SrZn2O3 in Pnma
functional: DFT-r2SCAN
magnetic moment: 0.00 μB per atom